Ga dangling bond with N_3 back-bonding and an added H, near the Si₃N₄-on-GaN(1-100) interface, located in GaN, interface 1 at a distance of 0.6 Å
functional: DFT-r2SCAN
remark: one site in one model; shallow levels aren't counted; a lower structure may be missing; the carrier is trapped on other atoms nearby
stable charge with the Fermi level at the VBM of GaN: 1 e
stable charge with the Fermi level at the CBM of GaN: 0.00 e